ordered CdS₀.₂Te₀.₈ (space group R3m) by DFT (LDA) (remark: doubtful: it includes the strain energy of another functional's geometry) => heat of formation -0.39 eV per atom
SrPd2Al (space group R-3m) by DFT-r2SCAN => heat of formation -0.78 eV per atom
Mg2HgS3 (space group Fdd2) by DFT-HSE06 (remark: doubtful: it includes the strain energy of another functional's geometry) => heat of formation -1.10 eV per atom
Ca4SeTe3 (space group Cmmm) by DFT-HSE06 => heat of formation -1.92 eV per atom